DFT results

When the surface step with line direction [1-10] on the (110) plane of Cu (Fm-3m) (no reconstruction, monolayer-high, from the (3 3 -1) vicinal surface with 5.3 Å wide terraces) is calculated with LDA on rescaled PBEsol geometries (remark: such dipoles came out smaller than the few measured ones), the step dipole per period along the edge (positive values lower the work function) is -0.030 D.